Relaxed structures from a DFT study of an adatom of Ga on free-standing monolayer 2H-WSe2

They can include metastable forms and reference structures, such as a clean host or a free molecule. Learned potentials proposed many of the starting structures, and made any amorphous part.

A slab (GaSe72W36, charge +1), relaxed in HSE06:
109
Lattice="19.7233 0 0 -9.8616 17.0809 0 0 0 19" pbc="T T F"
Se 0.004 1.9 6.745
Se 3.29 1.901 6.729
Se 6.576 1.899 6.724
Se 9.861 1.899 6.723
Se 13.146 1.902 6.728
Se 16.432 1.9 6.745
Se -1.643 4.743 6.732
Se 1.649 4.745 6.729
Se 4.933 4.746 6.725
Se 8.218 4.746 6.722
Se 11.504 4.746 6.725
Se 14.788 4.745 6.728
Se -3.288 7.589 6.727
Se 0.001 7.589 6.726
Se 3.289 7.592 6.723
Se 6.576 7.591 6.722
Se 9.861 7.591 6.723
Se 13.147 7.592 6.724
Se -4.932 10.438 6.724
Se -1.644 10.437 6.723
Se 1.644 10.438 6.723
Se 4.932 10.437 6.723
Se 8.219 10.437 6.725
Se 11.505 10.437 6.724
Se -6.577 13.285 6.728
Se -3.288 13.286 6.724
Se 0.001 13.286 6.723
Se 3.29 13.285 6.726
Se 6.577 13.281 6.729
Se 9.86 13.281 6.73
Se -8.219 16.132 6.733
Se -4.932 16.134 6.727
Se -1.644 16.133 6.723
Se 1.645 16.134 6.726
Se 4.933 16.133 6.732
Se 8.219 16.127 6.745
W 3.288 0.003 8.393
W 6.576 0.002 8.387
W 9.861 0.002 8.386
W 13.149 0.003 8.392
W 4.936 2.849 8.39
W 8.218 2.849 8.386
W 11.501 2.849 8.389
W -1.643 2.856 8.4
W 1.66 2.856 8.396
W 14.776 2.856 8.395
W 0.003 5.692 8.392
W 3.291 5.697 8.389
W 6.576 5.695 8.386
W 9.86 5.695 8.386
W 13.145 5.697 8.389
W 16.433 5.692 8.392
W -4.933 8.541 8.387
W -1.643 8.54 8.387
W 1.646 8.54 8.386
W 4.933 8.54 8.386
W 8.218 8.539 8.386
W 11.504 8.539 8.387
W -6.575 11.385 8.388
W -3.287 11.387 8.386
W 0.001 11.387 8.385
W 3.288 11.385 8.386
W 6.574 11.382 8.389
W 9.863 11.382 8.39
W -4.931 14.234 8.388
W -1.643 14.234 8.385
W 1.644 14.234 8.386
W 4.933 14.232 8.392
W 8.218 14.216 8.396
W 11.503 14.232 8.394
W -9.854 17.076 8.4
W 6.567 17.076 8.4
Se 9.857 1.898 10.049
Se 8.218 4.746 10.049
Se -3.289 7.596 10.05
Se 0.002 7.596 10.05
Se 3.29 7.596 10.05
Se 6.575 7.591 10.049
Se 9.861 7.591 10.049
Se -4.93 10.439 10.049
Se -1.643 10.439 10.048
Se 1.643 10.439 10.048
Se 4.929 10.434 10.05
Se -3.286 13.285 10.048
Se 0 13.285 10.047
Se 3.284 13.281 10.049
Se -1.643 16.131 10.048
Se 1.639 16.131 10.049
Se 0.009 1.903 10.054
Se 3.303 1.901 10.056
Se 6.58 1.899 10.05
Se 13.134 1.901 10.055
Se 16.427 1.903 10.053
Se 4.937 4.748 10.051
Se 11.5 4.748 10.051
Se -1.643 4.758 10.058
Se 1.654 4.757 10.056
Se 14.783 4.756 10.055
Se 13.146 7.595 10.05
Se 8.218 10.432 10.051
Se 11.507 10.434 10.051
Se -6.571 13.281 10.051
Se 6.569 13.27 10.056
Se 9.867 13.27 10.057
Se -8.206 16.125 10.06
Se -4.925 16.131 10.051
Se 4.919 16.125 10.058
Se 8.218 16.123 10.054
Ga 18.074 0.954 12.278

A slab (GaSe72W36, net moment 1 μB), relaxed in HSE06:
109
Lattice="19.7233 0 0 -9.8616 17.0809 0 0 0 19" pbc="T T F"
Se 0.001 1.895 6.746
Se 3.293 1.901 6.703
Se 6.571 1.898 6.727
Se 9.86 1.897 6.724
Se 13.147 1.896 6.724
Se 16.437 1.893 6.729
Se -1.648 4.743 6.723
Se 1.644 4.737 6.731
Se 4.93 4.741 6.727
Se 8.216 4.743 6.722
Se 11.503 4.743 6.722
Se 14.791 4.743 6.724
Se -3.288 7.591 6.722
Se 0 7.587 6.727
Se 3.286 7.59 6.724
Se 6.573 7.59 6.724
Se 9.859 7.59 6.722
Se 13.147 7.59 6.72
Se -4.931 10.437 6.722
Se -1.644 10.438 6.723
Se 1.643 10.438 6.725
Se 4.931 10.439 6.726
Se 8.216 10.438 6.724
Se 11.503 10.438 6.724
Se -6.578 13.281 6.722
Se -3.291 13.287 6.727
Se -0.001 13.285 6.725
Se 3.289 13.286 6.726
Se 6.577 13.286 6.73
Se 9.859 13.288 6.729
Se -8.22 16.134 6.746
Se -4.936 16.136 6.731
Se -1.645 16.132 6.724
Se 1.644 16.131 6.726
Se 4.933 16.133 6.73
Se 8.219 16.132 6.724
W 3.292 0.04 8.388
W 6.576 0 8.387
W 9.86 -0.001 8.386
W 13.148 0.002 8.388
W 1.681 2.831 8.389
W 4.92 2.84 8.389
W 8.217 2.849 8.386
W 11.504 2.846 8.385
W 14.788 2.845 8.387
W 18.065 2.858 8.39
W -3.289 5.694 8.385
W -0.008 5.687 8.389
W 3.288 5.695 8.387
W 6.576 5.692 8.386
W 9.86 5.692 8.384
W 13.146 5.694 8.383
W -1.645 8.541 8.385
W 1.645 8.539 8.386
W 4.929 8.539 8.386
W 8.217 8.539 8.385
W 11.504 8.538 8.383
W 14.79 8.539 8.383
W -6.575 11.385 8.385
W -3.288 11.386 8.385
W -0.002 11.386 8.386
W 3.286 11.388 8.387
W 6.576 11.385 8.388
W 9.859 11.384 8.387
W -4.941 14.23 8.388
W -1.644 14.235 8.386
W 1.644 14.233 8.387
W 4.93 14.233 8.39
W 8.217 14.242 8.394
W 11.507 14.215 8.389
W 6.581 17.076 8.394
W 9.84 17.068 8.405
Se 6.575 1.898 10.049
Se 9.86 1.898 10.047
Se 13.145 1.899 10.049
Se 1.648 4.741 10.045
Se 4.931 4.744 10.049
Se 8.218 4.744 10.048
Se 11.503 4.745 10.046
Se 14.788 4.747 10.046
Se -3.291 7.593 10.046
Se -0.001 7.59 10.046
Se 3.287 7.591 10.049
Se 6.574 7.59 10.047
Se 9.861 7.589 10.046
Se 13.147 7.59 10.045
Se -4.931 10.434 10.046
Se -1.645 10.437 10.048
Se 1.642 10.438 10.048
Se 4.93 10.437 10.048
Se 8.217 10.434 10.049
Se 11.505 10.433 10.046
Se -3.289 13.285 10.046
Se -0.001 13.284 10.048
Se -4.932 16.137 10.045
Se -1.644 16.132 10.049
Se 1.642 16.131 10.048
Se 0.002 1.912 10.057
Se 3.287 1.897 10.084
Se 16.429 1.899 10.054
Se -1.653 4.752 10.054
Se -6.572 13.273 10.054
Se 3.286 13.284 10.05
Se 6.572 13.282 10.053
Se 9.859 13.278 10.054
Se -8.204 16.126 10.057
Se 4.927 16.131 10.053
Se 8.211 16.127 10.077
Ga 0.59 0.339 12.297

A slab (GaSe72W36, charge -1), relaxed in r2SCAN+rVV10:
109
Lattice="19.7951 0 0 -9.8975 17.143 0 0 0 19" pbc="T T F"
Se 9.898 13.287 6.778
Se 3.292 1.9 6.937
Se 6.601 1.909 6.933
Se 9.898 1.908 6.928
Se 13.195 1.909 6.933
Se 16.504 1.899 6.938
Se -1.648 4.747 6.949
Se 1.649 4.747 6.949
Se 4.948 4.759 6.938
Se 8.249 4.769 6.931
Se 11.547 4.769 6.931
Se 14.848 4.759 6.938
Se -3.299 7.615 6.938
Se 0 7.607 6.938
Se 3.3 7.615 6.938
Se 6.601 7.625 6.937
Se 9.898 7.623 6.928
Se 13.195 7.625 6.937
Se -4.955 10.482 6.929
Se -1.651 10.472 6.936
Se 1.652 10.472 6.936
Se 4.956 10.482 6.929
Se 8.259 10.489 6.947
Se 11.537 10.49 6.946
Se -3.3 13.33 6.927
Se 0 13.33 6.93
Se 3.301 13.33 6.928
Se -4.934 16.199 6.927
Se -1.645 16.188 6.93
Se 1.647 16.188 6.93
Se 4.935 16.198 6.927
Se 0.001 1.87 6.959
Se -6.632 13.363 6.974
Se 6.633 13.362 6.974
Se -8.247 16.165 6.984
Se 8.248 16.166 6.984
W 3.355 0.015 8.605
W 6.608 0.003 8.597
W 9.898 0.003 8.593
W 13.189 0.003 8.597
W 16.441 0.014 8.605
W 1.651 2.84 8.618
W 18.145 2.84 8.618
W 4.946 2.854 8.604
W 8.254 2.864 8.595
W 11.542 2.864 8.595
W 14.85 2.854 8.604
W 0 5.707 8.61
W 3.303 5.711 8.605
W 6.6 5.715 8.599
W 9.898 5.721 8.597
W 13.196 5.715 8.598
W 16.493 5.711 8.604
W -4.948 8.579 8.599
W -1.646 8.566 8.601
W 1.647 8.566 8.601
W 4.949 8.579 8.599
W 8.259 8.568 8.6
W 11.537 8.568 8.6
W -3.305 11.427 8.598
W 0 11.427 8.597
W 3.306 11.426 8.598
W 6.598 11.423 8.6
W 13.198 11.423 8.6
W 9.898 11.515 8.61
W 8.438 14.193 8.608
W 11.357 14.193 8.607
W -4.913 14.317 8.601
W -1.65 14.278 8.596
W 1.651 14.278 8.596
W 4.914 14.316 8.601
W -9.897 17.14 8.642
Se -6.626 13.352 10.229
Se 6.626 13.352 10.23
Se 0.001 1.909 10.306
Se 3.31 1.903 10.286
Se 6.611 1.908 10.263
Se 9.898 1.907 10.259
Se 13.186 1.908 10.263
Se 16.486 1.902 10.286
Se -1.654 4.761 10.274
Se 1.655 4.761 10.274
Se 4.954 4.762 10.266
Se 8.251 4.767 10.262
Se 11.545 4.767 10.262
Se 14.842 4.762 10.266
Se -3.301 7.62 10.264
Se 0 7.617 10.269
Se 3.302 7.62 10.264
Se 6.601 7.623 10.261
Se 9.898 7.621 10.269
Se 13.195 7.624 10.261
Se -4.953 10.481 10.267
Se -1.65 10.475 10.26
Se 1.651 10.475 10.26
Se 4.954 10.481 10.267
Se 8.253 10.484 10.261
Se 11.543 10.484 10.261
Se -3.295 13.329 10.269
Se 0 13.331 10.261
Se 3.296 13.329 10.269
Se -8.199 16.146 10.279
Se 8.2 16.146 10.279
Se -4.916 16.198 10.276
Se -1.641 16.189 10.259
Se 1.642 16.189 10.259
Se 4.917 16.198 10.276
Se 9.898 13.297 10.453
Ga 9.898 16.802 12.222

A slab (GaSe72W36, charge -1), relaxed in r2SCAN+rVV10:
109
Lattice="19.7951 0 0 -9.8975 17.143 0 0 0 19" pbc="T T F"
Se 3.335 1.926 6.773
Se 6.578 1.907 6.941
Se 9.888 1.903 6.932
Se 13.196 1.904 6.933
Se 16.501 1.9 6.932
Se 4.94 4.745 6.942
Se -1.667 4.77 6.921
Se 8.241 4.759 6.924
Se 11.538 4.758 6.927
Se 14.838 4.761 6.928
Se -3.302 7.622 6.925
Se 0.001 7.618 6.923
Se 3.295 7.609 6.924
Se 6.591 7.613 6.932
Se 9.889 7.614 6.927
Se 13.191 7.616 6.923
Se -4.948 10.473 6.925
Se -1.65 10.477 6.926
Se 1.651 10.476 6.931
Se 4.949 10.477 6.933
Se 8.247 10.478 6.933
Se 11.541 10.471 6.928
Se -6.601 13.316 6.921
Se -3.3 13.336 6.923
Se -0.001 13.336 6.931
Se 3.306 13.338 6.933
Se 6.607 13.341 6.943
Se 9.895 13.342 6.932
Se -1.661 16.193 6.924
Se 1.65 16.192 6.933
Se 4.959 16.196 6.943
Se 0.018 1.916 6.976
Se 1.639 4.718 6.967
Se -8.23 16.201 6.977
Se -4.993 16.205 6.967
Se 8.274 16.206 6.951
W -0.002 0 8.635
W 6.6 0.002 8.594
W 13.195 0.004 8.599
W 16.508 0.007 8.612
W 3.281 0.208 8.601
W 1.819 2.739 8.601
W 4.869 2.812 8.604
W 8.242 2.867 8.595
W 11.543 2.856 8.594
W 14.847 2.856 8.598
W 18.104 2.897 8.598
W -0.047 5.727 8.595
W 3.301 5.716 8.594
W 6.603 5.706 8.595
W 9.889 5.71 8.592
W 13.185 5.715 8.59
W 16.486 5.719 8.591
W -1.646 8.574 8.591
W 1.652 8.566 8.593
W 4.939 8.567 8.594
W 8.244 8.569 8.594
W 11.541 8.563 8.59
W 14.841 8.569 8.588
W -3.296 11.432 8.591
W -0.002 11.428 8.592
W 3.299 11.433 8.596
W 6.6 11.426 8.599
W 9.896 11.431 8.599
W 13.195 11.419 8.592
W -4.962 14.24 8.596
W 11.56 14.231 8.598
W -1.654 14.292 8.593
W 1.653 14.285 8.596
W 4.951 14.288 8.604
W 8.259 14.294 8.612
W -0.01 17.139 8.594
Se 1.645 4.727 10.224
Se -4.982 16.205 10.224
Se 6.585 1.903 10.256
Se 9.889 1.903 10.256
Se 13.192 1.908 10.261
Se 16.49 1.914 10.279
Se 0.01 1.965 10.273
Se -1.675 4.784 10.271
Se 4.94 4.752 10.256
Se 8.244 4.76 10.265
Se 11.539 4.761 10.257
Se 14.835 4.769 10.258
Se -3.305 7.625 10.254
Se -0.001 7.623 10.263
Se 3.294 7.611 10.262
Se 6.592 7.614 10.256
Se 9.892 7.613 10.257
Se 13.192 7.617 10.255
Se -4.947 10.469 10.254
Se -1.651 10.476 10.256
Se 1.648 10.475 10.255
Se 4.946 10.473 10.259
Se 8.248 10.471 10.261
Se 11.547 10.464 10.258
Se -6.592 13.302 10.271
Se -3.297 13.332 10.263
Se -0.003 13.334 10.255
Se 3.298 13.334 10.264
Se 6.598 13.329 10.268
Se 9.901 13.325 10.279
Se -8.191 16.17 10.273
Se -1.66 16.191 10.262
Se 1.644 16.191 10.259
Se 4.944 16.194 10.268
Se 8.242 16.188 10.3
Se 3.323 1.92 10.446
Ga 0.312 0.181 12.227

A slab (GaSe72W36, charge -1), relaxed in r2SCAN+rVV10:
109
Lattice="19.7951 0 0 -9.8975 17.143 0 0 0 19" pbc="T T F"
Se 16.465 1.926 6.767
Se 3.296 1.9 6.921
Se 6.6 1.905 6.921
Se 9.908 1.904 6.92
Se 13.218 1.908 6.929
Se 14.857 4.746 6.929
Se 1.669 4.77 6.91
Se 4.959 4.761 6.918
Se 8.259 4.759 6.916
Se 11.555 4.76 6.913
Se -3.293 7.611 6.913
Se 0.001 7.619 6.912
Se 3.304 7.622 6.914
Se 6.606 7.617 6.912
Se 9.908 7.615 6.915
Se 13.205 7.614 6.92
Se -4.947 10.478 6.922
Se -1.649 10.477 6.92
Se 1.651 10.478 6.914
Se 4.95 10.474 6.914
Se 8.255 10.471 6.916
Se 11.551 10.478 6.922
Se -6.605 13.341 6.932
Se -3.304 13.339 6.921
Se 0.001 13.336 6.919
Se 3.302 13.337 6.911
Se 6.602 13.317 6.908
Se 9.903 13.343 6.921
Se -8.269 16.206 6.937
Se -4.957 16.196 6.933
Se -1.649 16.192 6.923
Se 1.662 16.193 6.913
Se -0.014 1.916 6.963
Se -1.637 4.722 6.953
Se 4.992 16.205 6.952
Se 8.234 16.202 6.962
W 0.007 -0.001 8.621
W 3.288 0.007 8.6
W 6.601 0.006 8.589
W 13.197 0.002 8.582
W 16.514 0.198 8.587
W 17.985 2.747 8.587
W 14.925 2.815 8.591
W 1.691 2.897 8.587
W 4.951 2.855 8.588
W 8.253 2.856 8.583
W 11.554 2.867 8.584
W -3.299 5.717 8.583
W 0.048 5.726 8.584
W 3.31 5.719 8.581
W 6.611 5.716 8.58
W 9.908 5.712 8.581
W 13.194 5.707 8.584
W -4.938 8.567 8.583
W -1.651 8.567 8.582
W 1.648 8.575 8.58
W 4.956 8.569 8.577
W 8.255 8.563 8.579
W 11.552 8.569 8.582
W -6.598 11.428 8.588
W -3.298 11.435 8.585
W 0.004 11.429 8.581
W 3.298 11.433 8.579
W 6.601 11.421 8.579
W 9.901 11.431 8.586
W 4.964 14.243 8.582
W 8.236 14.234 8.585
W -8.255 14.297 8.6
W -4.949 14.287 8.593
W -1.651 14.284 8.585
W 1.655 14.291 8.581
W 0.011 17.14 8.583
Se 9.908 1.904 10.245
Se 13.212 1.904 10.244
Se -1.643 4.729 10.214
Se 4.962 4.769 10.247
Se 8.258 4.762 10.246
Se 14.857 4.753 10.245
Se 3.307 7.626 10.243
Se 6.605 7.619 10.244
Se 9.905 7.615 10.247
Se 13.204 7.614 10.246
Se -4.944 10.473 10.248
Se -1.646 10.475 10.244
Se 1.653 10.477 10.245
Se 4.949 10.471 10.242
Se 8.25 10.465 10.246
Se 11.549 10.472 10.249
Se 0.005 13.335 10.245
Se -1.643 16.191 10.247
Se 1.662 16.192 10.25
Se 4.982 16.205 10.213
Se 3.306 1.914 10.267
Se 6.605 1.909 10.251
Se -0.007 1.961 10.261
Se 1.676 4.784 10.26
Se 11.554 4.761 10.253
Se -3.293 7.612 10.251
Se 0.002 7.623 10.251
Se -6.597 13.33 10.258
Se -3.297 13.334 10.254
Se 3.3 13.334 10.251
Se 6.594 13.304 10.258
Se 9.895 13.327 10.265
Se -8.242 16.19 10.29
Se -4.943 16.194 10.257
Se 8.198 16.172 10.261
Se 16.478 1.917 10.424
Ga 19.45 0.2 12.233

A slab (GaSe72W36, charge -1, net moment 2 μB), relaxed in r2SCAN+rVV10:
109
Lattice="19.7951 0 0 -9.8975 17.143 0 0 0 19" pbc="T T F"
Se 0.009 1.906 6.81
Se 3.31 1.911 6.752
Se 6.6 1.909 6.787
Se 9.9 1.905 6.779
Se 13.198 1.905 6.784
Se 16.496 1.9 6.781
Se -1.651 4.759 6.784
Se 1.654 4.758 6.786
Se 4.954 4.761 6.787
Se 8.251 4.764 6.777
Se 11.55 4.764 6.781
Se 14.848 4.762 6.782
Se -3.296 7.621 6.784
Se 0.002 7.616 6.784
Se 3.3 7.619 6.784
Se 6.6 7.62 6.779
Se 9.901 7.621 6.781
Se 13.198 7.62 6.775
Se -4.945 10.478 6.784
Se -1.647 10.478 6.78
Se 1.652 10.478 6.784
Se 4.95 10.478 6.783
Se 8.249 10.477 6.785
Se 11.549 10.478 6.782
Se -6.601 13.333 6.784
Se -3.301 13.337 6.784
Se 0.003 13.335 6.784
Se 3.3 13.334 6.78
Se 6.604 13.338 6.792
Se 9.893 13.335 6.78
Se -8.243 16.198 6.81
Se -4.949 16.196 6.786
Se -1.649 16.191 6.784
Se 1.652 16.191 6.783
Se 4.955 16.193 6.792
Se 8.248 16.19 6.773
W 6.6 0.001 8.447
W 9.902 0.004 8.445
W 13.195 0 8.448
W 3.322 0.055 8.448
W 1.709 2.849 8.448
W 4.933 2.848 8.448
W 8.258 2.865 8.444
W 11.544 2.858 8.444
W 14.85 2.857 8.447
W 18.12 2.861 8.447
W -3.3 5.716 8.446
W 0.001 5.712 8.449
W 3.301 5.715 8.447
W 6.61 5.718 8.444
W 9.897 5.714 8.443
W 13.2 5.721 8.444
W -1.644 8.577 8.446
W 1.648 8.571 8.447
W 4.954 8.573 8.446
W 8.247 8.568 8.444
W 11.555 8.57 8.444
W 14.84 8.568 8.444
W -6.597 11.427 8.446
W -3.292 11.431 8.446
W -0.002 11.428 8.446
W 3.303 11.434 8.447
W 6.598 11.427 8.448
W 9.9 11.432 8.447
W -4.95 14.288 8.449
W -1.651 14.284 8.447
W 1.656 14.286 8.447
W 4.941 14.281 8.449
W 11.537 14.261 8.447
W 16.513 0.001 8.453
W 8.258 14.3 8.453
W 9.863 17.123 8.459
Se 0.011 1.923 10.114
Se 6.604 1.91 10.106
Se 9.9 1.907 10.11
Se 13.195 1.907 10.108
Se 16.488 1.905 10.122
Se -1.655 4.766 10.111
Se 1.658 4.761 10.11
Se 4.956 4.764 10.106
Se 8.253 4.764 10.11
Se 11.55 4.765 10.106
Se 14.846 4.766 10.109
Se -3.298 7.623 10.106
Se 0.002 7.618 10.111
Se 3.301 7.62 10.108
Se 6.601 7.62 10.11
Se 9.901 7.619 10.106
Se 13.197 7.619 10.112
Se -4.945 10.475 10.106
Se -1.647 10.477 10.112
Se 1.652 10.478 10.109
Se 4.95 10.476 10.11
Se 8.249 10.473 10.108
Se 11.55 10.473 10.109
Se -6.597 13.326 10.111
Se -3.299 13.335 10.111
Se 0.003 13.334 10.109
Se 3.298 13.333 10.116
Se 6.6 13.333 10.11
Se 9.895 13.326 10.122
Se -8.226 16.191 10.113
Se -4.945 16.198 10.11
Se -1.647 16.192 10.108
Se 1.65 16.191 10.11
Se 4.95 16.192 10.11
Se 8.239 16.185 10.143
Se 3.308 1.91 10.153
Ga 0.559 0.321 12.248

A slab (GaSe72W36, charge -1, net moment 2 μB), relaxed in HSE06:
109
Lattice="19.7233 0 0 -9.8616 17.0809 0 0 0 19" pbc="T T F"
Se 3.302 1.906 6.715
Se 9.862 1.896 6.745
Se 13.147 1.895 6.747
Se 16.433 1.891 6.742
Se -1.645 4.738 6.747
Se 1.647 4.744 6.744
Se 8.22 4.746 6.742
Se 11.507 4.745 6.746
Se 14.794 4.742 6.747
Se -3.287 7.591 6.748
Se 3.285 7.59 6.748
Se 6.573 7.593 6.745
Se 9.863 7.592 6.746
Se 13.148 7.591 6.741
Se -4.931 10.439 6.748
Se -1.644 10.438 6.745
Se 1.642 10.438 6.749
Se 4.928 10.438 6.747
Se 8.215 10.438 6.747
Se 11.504 10.441 6.747
Se -6.581 13.287 6.747
Se -0.001 13.284 6.749
Se 3.282 13.282 6.744
Se 9.854 13.286 6.742
Se -4.929 16.135 6.744
Se -1.645 16.131 6.748
Se 1.642 16.13 6.747
Se 8.2 16.121 6.72
Se 0.013 1.894 6.773
Se 6.576 1.901 6.752
Se 4.935 4.744 6.752
Se -0.001 7.586 6.75
Se -3.292 13.287 6.75
Se 6.574 13.286 6.756
Se -8.214 16.145 6.773
Se 4.931 16.131 6.756
W 9.862 0 8.407
W 3.323 0.057 8.406
W 1.711 2.849 8.406
W 4.916 2.838 8.409
W 11.503 2.846 8.406
W 14.793 2.842 8.407
W 18.052 2.846 8.406
W 8.226 2.854 8.406
W -3.287 5.693 8.407
W 0 5.685 8.41
W 3.285 5.694 8.408
W 6.585 5.697 8.406
W 9.86 5.693 8.405
W 13.15 5.698 8.405
W -1.643 8.544 8.408
W 1.64 8.539 8.409
W 4.931 8.541 8.408
W 8.216 8.539 8.406
W 11.51 8.54 8.405
W 14.785 8.536 8.406
W -6.575 11.387 8.406
W -3.284 11.386 8.407
W -0.005 11.385 8.408
W 3.286 11.389 8.409
W 6.57 11.383 8.409
W 9.858 11.39 8.407
W -4.938 14.239 8.41
W -1.646 14.232 8.408
W 1.645 14.232 8.409
W 4.916 14.226 8.41
W 8.222 14.248 8.411
W 11.491 14.21 8.406
W 9.795 17.043 8.409
W -3.289 17.078 8.408
W 3.281 17.079 8.409
W 6.589 17.078 8.411
Se 0.018 1.899 10.065
Se 3.295 1.902 10.11
Se 6.579 1.902 10.065
Se 9.862 1.898 10.068
Se 13.146 1.897 10.067
Se 16.428 1.896 10.078
Se -1.649 4.741 10.069
Se 1.649 4.744 10.072
Se 4.936 4.747 10.065
Se 8.222 4.747 10.069
Se 11.507 4.746 10.065
Se 14.792 4.744 10.065
Se -3.289 7.591 10.065
Se -0.002 7.587 10.067
Se 3.286 7.591 10.068
Se 6.575 7.592 10.068
Se 9.864 7.592 10.065
Se 13.148 7.591 10.069
Se -4.932 10.437 10.065
Se -1.645 10.438 10.071
Se 1.642 10.438 10.068
Se 4.929 10.437 10.069
Se 8.216 10.436 10.067
Se 11.505 10.438 10.065
Se -6.58 13.282 10.068
Se -3.292 13.286 10.067
Se -0.001 13.284 10.068
Se 3.281 13.282 10.075
Se 6.572 13.284 10.065
Se 9.856 13.279 10.078
Se -8.209 16.147 10.065
Se -4.928 16.137 10.072
Se -1.645 16.131 10.068
Se 1.641 16.13 10.069
Se 4.929 16.13 10.065
Se 8.202 16.123 10.107
Ga 0.631 0.364 12.285

A slab (GaSe72W36, charge -2, net moment 1 μB), relaxed in r2SCAN+rVV10:
109
Lattice="19.7951 0 0 -9.8975 17.143 0 0 0 19" pbc="T T F"
Se 8.247 10.453 6.696
Se -0.006 1.892 6.898
Se 3.298 1.903 6.89
Se 6.596 1.905 6.884
Se 9.896 1.906 6.884
Se 13.194 1.905 6.889
Se 16.496 1.892 6.897
Se -1.652 4.759 6.879
Se 1.648 4.761 6.887
Se 4.947 4.766 6.876
Se 8.245 4.755 6.876
Se 11.546 4.766 6.875
Se 14.843 4.761 6.886
Se -3.304 7.616 6.884
Se -0.001 7.616 6.884
Se 3.305 7.624 6.879
Se 6.62 7.624 6.898
Se 9.865 7.626 6.903
Se 13.185 7.624 6.879
Se -4.955 10.474 6.874
Se -1.653 10.473 6.881
Se 1.65 10.473 6.874
Se 4.968 10.493 6.901
Se 11.52 10.497 6.905
Se -6.594 13.342 6.878
Se -3.299 13.33 6.885
Se -0.005 13.33 6.886
Se 3.292 13.34 6.882
Se 6.592 13.3 6.921
Se 9.901 13.306 6.917
Se -8.255 16.192 6.873
Se -4.951 16.193 6.886
Se -1.652 16.193 6.877
Se 1.648 16.194 6.887
Se 4.951 16.193 6.872
Se 8.245 16.17 6.88
W 6.603 0 8.546
W 9.888 0.001 8.546
W 1.648 2.857 8.55
W 4.95 2.869 8.547
W 8.246 2.86 8.546
W 11.543 2.868 8.547
W 14.842 2.858 8.55
W -3.296 5.709 8.547
W -0.009 5.709 8.547
W 3.304 5.718 8.546
W 6.602 5.689 8.546
W 9.89 5.686 8.546
W 13.188 5.717 8.546
W -1.653 8.573 8.545
W 1.651 8.576 8.544
W 4.954 8.567 8.541
W 11.537 8.568 8.541
W 14.839 8.576 8.544
W 8.237 8.713 8.543
W 6.772 11.317 8.537
W 9.717 11.332 8.536
W -3.305 11.415 8.545
W 0.001 11.414 8.545
W 3.272 11.446 8.546
W -6.574 11.452 8.546
W -8.208 14.317 8.548
W -4.948 14.287 8.547
W -1.653 14.295 8.545
W 1.644 14.288 8.546
W 4.909 14.321 8.547
W -1.654 2.867 8.552
W 8.248 14.3 8.558
W -6.611 17.135 8.55
W 3.309 17.139 8.55
W 6.597 17.116 8.555
W 9.893 17.115 8.555
Se -0.004 1.897 10.208
Se 3.301 1.905 10.208
Se 6.597 1.905 10.21
Se 9.895 1.906 10.21
Se 13.191 1.907 10.209
Se 16.494 1.897 10.209
Se -1.652 4.764 10.218
Se 1.65 4.765 10.208
Se 4.947 4.768 10.216
Se 8.246 4.757 10.217
Se 11.545 4.768 10.217
Se 14.841 4.765 10.209
Se -3.305 7.618 10.207
Se 0 7.618 10.207
Se 3.307 7.627 10.208
Se 6.616 7.628 10.197
Se 9.87 7.63 10.191
Se 13.183 7.627 10.208
Se -4.955 10.472 10.217
Se -1.653 10.473 10.21
Se 1.65 10.472 10.217
Se 4.976 10.489 10.177
Se 11.512 10.493 10.173
Se -6.586 13.339 10.217
Se -3.297 13.329 10.206
Se -0.007 13.33 10.205
Se 3.284 13.338 10.213
Se 6.581 13.289 10.202
Se 9.912 13.294 10.206
Se -8.248 16.192 10.233
Se -4.946 16.192 10.21
Se -1.652 16.192 10.214
Se 1.644 16.193 10.209
Se 4.945 16.193 10.234
Se 8.245 16.177 10.238
Se 8.248 10.511 10.412
Ga 8.238 13.272 12.304
